1. rhombohedral BaCuF₆ (space group R3̄m): r2SCAN meta-GGA volume 13.8 Å³ per atom
2. orthorhombic Co₂F₂O₃Te (space group Pnma): r²SCAN+U spacing between the uppermost valence band and the next one of like spin 0.00 eV
3. tetragonal Au₄Sn₆Sr (space group I4̄2m): r2SCAN meta-GGA (remark: metallic, and in good metals electrons carry most of the heat) K/G 3.86, longitudinal sound velocity 3.13 km/s, transverse acoustic velocity 1.37 km/s, Debye sound velocity vD 1.55 km/s, Debye temperature 156 K, κL,min 0.37 W m⁻¹ K⁻¹
4. monoclinic Br₆CdTlV (space group C2): r²SCAN+U+rVV10 volume 31.9 Å³ per atom
5. tetragonal Mn₃RhSc₂Si₄ (space group P4̄m2): r2SCAN meta-GGA net spin moment 0.14 μB/atom
6. monoclinic Ag₅Al₂Ga₂ (space group C2/m): r2SCAN meta-GGA number of 3p electrons per aluminum atom in filled states 2.4, occupied Al 3p band centre relative to EF -4.15 eV
7. rhombohedral Ag₅Zn (space group R32): r2SCAN meta-GGA (remark: metallic, and in good metals electrons carry most of the heat) K/G 4.00, longitudinal sound velocity 3.73 km/s, transverse acoustic velocity 1.62 km/s, Debye sound velocity vD 1.83 km/s, Debye temperature 212 K, κL,min 0.59 W m⁻¹ K⁻¹
8. L12 MgPt₃: r2SCAN meta-GGA shear modulus μ 85.8 GPa, Young's modulus (Y) 226 GPa, Poisson's ratio (μ) 0.32, ρ 16.7 g/cm3, modulus of hydrostatic compression 205 GPa, universal anisotropy index (5G_V/GR + KV/KR − 6) 0.54
9. monoclinic Se₈Ta₃W (space group Cm): r²SCAN+rVV10 stiffness matrix element C11 47.5 GPa, stiffness matrix element C12 11.6 GPa, stiffness matrix element C13 13.1 GPa, stiffness matrix element C22 180 GPa, stiffness matrix element C23 45.1 GPa, stiffness matrix element C33 175 GPa
10. monoclinic H₁₀N₂O₈P₂ (space group P2₁/c): r²SCAN+rVV10 valence-band separation Ev1 − Ev2 0.00 eV
11. rhombohedral O₁₂S₃SnZn (space group R3c): r2SCAN meta-GGA non-SOC r2SCAN band gap 3.42 eV
12. orthorhombic CuN₇P₄ (space group Pmn2₁): r²SCAN shifted to the HSE06 gap direct optical absorption onset E_onset at 1 μm⁻¹ 4.57 eV, calculated absorption edge offset above Eg 0.11 eV, direct optical absorption onset E_onset at 10 μm⁻¹ 4.77 eV, coefficient of direct absorption for 589 nm light 0.00 per μm, maximum theoretical PV efficiency for a 0.5-micrometer-thick absorber (direct absorption only) 0.0 %